Computed values

Crystal, Symmetry, Case, Method, Electron band mass [m₀], measured
CTe2, P42/mnm, at 1.5 GPa, HSE06+D3(BJ), 0.46, -
magnesite (MgCO3), -, -, DFT-PBEsol, 1.18, -
Y2Zr2O7, C2/m, -, optB88-vdW, 0.52, -
Ag2LiSbSe4, I-42m, -, DFT-HSE06, 0.18, -
SiGeS4, I-4, -3% biaxial strain in the (100) plane, MS1, 0.90, -
MgHg3S4, P-43m, -, DFT (LDA), 0.06, -
In5AlP6, Pm, +2.25% biaxial strain in the (010) plane, GLLB-SC, 0.10, -
Li2MgBr4, Cmmm, -, rSCAN, 0.33, -
C7H7NO2Se4, P21/c, on the lattice of C7H7NO2S4, PBEsol+D3(BJ), 2.17, -
GeSiO3, P2/c, -, DFT-HSE06, 1.41, -
hexagonal CdTe, -, -1.6% biaxial strain in the (10-10) plane, GLLB-SC, 0.09, "unstrained CdTe (zincblende, F-43m): electron mass = 0.1 m_e"
C10Br8N2, P21/c, at 2 GPa, rVV10, 1.58, -